{"compound": "FePdNi₆", "space_group": "P4/mmm", "system": "under biaxial strain of +4.5% in the (001) plane", "method": "EAM (force field)", "volume per atom [Å³ per atom]": 11.8}